Crystal & Space group & Case & Method & Remark & Surface energy σ [J m-2] \\
\hline
ZnAs$_{2}$ & P4$_{3}$2$_{1}$2, #96 & (100) face, 8.0-Å-thick slab & r2SCAN+D3(BJ)-ATM & - & 0.92 \\
In$_{3}$SbS$_{6}$ & P2$_{1}$/m, #11 & (010) face, 7.7-Å-thick slab & rMS-RPBEl & doubtful: it includes the strain energy of another functional's geometry & 0.12 \\